[harmonic transition-state theory on RPBE//rev-vdW-DF2] transfer of one hydrogen atom from CH₃OH* to the surface, leaving CH₃O*, on Ir(111) initially covered with 1.9 EtCp groups/nm², cell cross-section 1.61 nm^2 (remark: any barrier to entering the layer is left out): log10 of the reaction probability per collision from the gas (300 °C, if the layer doesn't block it) = -13.2